DFT results

Calculations on the neutral V_Cr defect (3-fold site) in tetragonal Cr5B2Ge (I4/mcm) (supercell of 32 atoms) with DFT-r2SCAN yield an average outward relaxation of the first-neighbor shell around the defect of -0.059 Å and a largest atomic shift in the host crystal of 0.232 Å.

With DFT-r2SCAN, we obtain for the neutral V_Si defect in monoclinic Y6Si2PTe3 (C2/m) (supercell of 36 atoms) an average outward relaxation of the first-neighbor shell around the defect of 0.089 Å and a largest atomic shift in the host crystal of 0.106 Å.

With rVV10, we obtain for the neutral V_Se defect (site 3 of 4) in trigonal In2GaSe2S (P3m1) (supercell of 36 atoms) an average outward relaxation of the first-neighbor shell around the defect of 0.070 Å and a largest atomic shift in the host crystal of 0.981 Å.

Calculations on the neutral v_Se defect (next to 2 Mo and 1 V) in orthorhombic WMo2VSe8 (Pmm2) (supercell of 24 atoms) with rVV10 yield an average outward relaxation of the first-neighbor shell around the defect of 0.023 Å and a largest atomic shift in the host crystal of 0.107 Å.

Calculations on the neutral Fe_Ta defect in cubic TaRu2Fe (Fm-3m) (supercell of 32 atoms) with DFT-r2SCAN yield an average outward relaxation of the first-neighbor shell around the defect of -0.029 Å and a largest atomic shift in the host crystal of 0.029 Å.

Calculations on a neutral Mg-on-Zn antisite (site 3 of 5) in MgZn5S5Se (Cm) (36-atom cell) with DFT-HSE06 yield an average outward relaxation of the first-neighbor shell around the defect of 0.070 Å and a largest atomic shift in the host crystal of 0.073 Å.

Calculations on the neutral V_Hf defect (site 2 of 3) in trigonal Hf3ZrSe7Te (P3m1) (supercell of 36 atoms) with r2SCAN+D3(BJ) yield an average outward relaxation of the first-neighbor shell around the defect of -0.107 Å and a largest atomic shift in the host crystal of 0.129 Å.

With r2SCAN+rVV10, we obtain for the neutral V_Mg defect (site 2 of 2) in orthorhombic MgZn2O3 (Amm2) (supercell of 24 atoms) an average outward relaxation of the first-neighbor shell around the defect of 0.146 Å and a largest atomic shift in the host crystal of 0.349 Å.